alpha-quartz SiO2, B at the Si position adjacent to S at the O position, q = +2, point group C1 by RPBE at r2SCAN's lattice → average distance between the defect B atom and 2 neighboring O atoms 1.341 Å